Task: estimate the PET-OMAD-S (machine-learned potential) result for In$_3$Ga$_4$SbAs$_6$ [R3m] (-1% equibiaxial strain in (0001)).
Answer: E$_{strained}$ − E$_{unstrained}$ 2.072 meV/atom and half-trace of the in-plane stress tensor (compression negative) -1.258 GPa